formula  symmetry  system  theory  remark  result
amorphous InGaZnO_x (In/Ga/Zn molar ratio 1/2/1)  -  Zn atom (bonded to 4 O; to 5 O without the defect; 2.42 Å from the defect) at an O vacancy holding two H (charge 0; as two H on metals; the missing O was bonded to 1 In, 2 Ga and 1 Zn; nearest metals Ga at 1.8 Å, Ga at 2.1 Å, In at 2.1 Å, Zn at 2.6 Å and Zn at 3.6 Å)  r2SCAN  not checked against measurements; a learned potential made the glass; with the core hole its sign may differ  initial-state zinc 1s core-electron binding energy minus its mean value in the film without defects 0.24 eV; initial-state ΔBE(Zn 1s) vs. the same atom without the defect 0.38 eV
bare Rh(111)  -  C atom (bonded to 3 H and C) of intact adsorbed EtSH, coverage 1.01 per nm²  r2SCAN on r2SCAN+rVV10 geometries  at best metastable, as a reacted form is lower  C Bader charge (ground state) 0.06 e
niobium dioxide  I4₁/a, tetragonal  -  optB88-vdW//rev-vdW-DF2  not checked against measurements  Gibbs free energy of formation at 200 °C from solid Nb and O₂ gas at 1 bar (harmonic approximation) -2.496 eV/atom; Gibbs free energy of formation at 300 °C from solid Nb and O₂ gas at 1 bar (harmonic approximation) -2.434 eV/atom; Gibbs free energy of formation at 400 °C from solid Nb and O₂ gas at 1 bar (harmonic approximation) -2.371 eV/atom
interstitial O in amorphous InGaZnO4 of low density (4.75 g/cm³)  -  at a site where it rests at charge 0 as a peroxide ion, with O bonded to Ga at 1.90 Å, In at 2.28 Å, and O bonded to Zn at 2.15 Å, In at 2.25 Å, In at 2.26 Å  HISS  a learned potential made the glass; not checked against measurements, and a related check on crystals missed; a single hole may be bound too weakly; one site in one model  charge-state transition level (-/0) under the CBM 0.99 eV; acceptor ionization energy (-/0) 2.47 eV
single Cu adatom on a free-standing pristine 1T-ZrS₂ monolayer  -  -  r2SCAN+rVV10  this method missed its lab check  maximum binding energy over all sites, relative to the free atom (positive = bound) 3.25 eV; energy relative to bulk Cu at its deepest site 0.88 eV
free-standing (111) slab of polar orthorhombic (Pca21) Hf₀.₅Zr₀.₅O₂ with 2 cation layers  -  c as the polar axis, Hf and Zr alternating plane by plane, 4 O removed from each face of the 45 Å² slab cell with 2 F added for each one  r2SCAN+rVV10  not checked against measurements; it may have no barrier to the lower form; only metastable; the k-mesh can miss a band edge  electron affinity of the P+ face measured from the bulk EC 5.18 eV; electron affinity E_vac − EC (bulk EC, surface with negative bound polarization charge) 5.61 eV
wurtzite AlN  P63mc  Zn migration by the vacancy mechanism, path: the lowest for long-range travel within one plane, on Al's site, paired with a vacancy of Al, charge -4  HSE06  the pair may not be bound; a rival form or path lies close; not checked against measurements  lowest principal value of the elastic dipole difference, saddle point minus orientation-averaged ground state (positive = expansive) -12.3 eV; ΔP2 (ΔP1 ≤ ΔP2 ≤ ΔP3), principal values of the saddle-point elastic dipole minus the orientation-averaged ground-state dipole, positive = expansive -0.3 eV; maximum eigenvalue of the elastic dipole difference P_saddle − ⟨Pgs⟩, with ⟨ ⟩ the average over orientations (positive = expansive) 4.4 eV
splitting of surface-bound NH₃ into surface-bound NH₂ and H on the ruthenium (0001) surface already carrying 1.9 cyclopentadienyl ligands per square nanometer  -  slab area 1.59 × 10⁻¹⁴ cm² per cell  RPBE//rev-vdW-DF2  not checked against measurements  ΔE of reaction with adsorbates at infinite separation -0.19 eV
3C-SiC (F-43m) with Sn on 0.926% of the Si sites (4.5×10²⁰ cm⁻³)  -  periodic array of neutral dopants, at the undoped r2SCAN lattice, no spin-orbit coupling  TASK on r2SCAN geometries  not checked against measurements  number of delocalized host-band carriers per dopant atom 0.00
adsorbed SiI₂CH₃ on silicon-terminated MoSi₂(10-11) (hexagonal polymorph)  -  -  RPBE//rev-vdW-DF2  the same calculation in rev-vdW-DF2 missed its lab check; the surface itself rearranges  ΔE_form (ref. CH₄(g), SiH₄(g), HI(g), H₂(g)) -0.91 eV
a-SiO₂ slab with 4.1 surface OH per nm²  -  MoCl5 adsorbed on a full inhibitor layer of (3-aminopropyl)triethoxysilane (bound by APTES + H* → SiC7H18NO2* + C2H6O; 1.4 per nm²), 1.45 nm² of surface per supercell  HSE06-D3(BJ)//r2SCAN+rVV10  not checked against measurements; one patch of a glass that a learned potential made; the slab has a lower form  molecular adsorption energy (negative if bound) -0.81 eV
hydroxyl-covered wurtzite-type ZnO(0001) bearing 5.6 bridge-bonded OH groups per square nanometer  -  surface Zn atom (bonded to 4 O; 1.2 Å below the adsorbate-free surface's top heavy atom; one of 4 alike) beside reacted SiMe3Cl (split into C3H9Si (on O) and Cl (on Zn)), adsorbate coverage of 0.92 per nm²  PBEsol ΔSCF on r2SCAN+rVV10 geometries  its lab check passed, but had no case like this; the slab has an unscreened polarization field; the slab's own field lowers the top's lines by roughly 0.2 eV against the substrate's; other products may be lower  Zn 2p3/2 binding energy shift relative to the substrate peak 0.33 eV